Calculated properties

HISS run on Ga₄P₃As (space group P3m1, no. 156), +1% biaxial strain in the (11-20) plane finished: calculated E_gap = 2.1 eV [measured: GaP0.75As0.25 (alloy, F-43m): band gap = 2.12 eV (300 K, indirect, single-crystal epitaxial film, optical measurement)]
DFT (PBEsol) run on K₂Ca₂BiAs (space group P4mm, no. 99), +0.75% biaxial strain in the (001) plane (remark: doubtful) finished: one-third of the trace of the high-frequency dielectric tensor = 6.641, zero-frequency electronic refractive index (directional average) = 2.577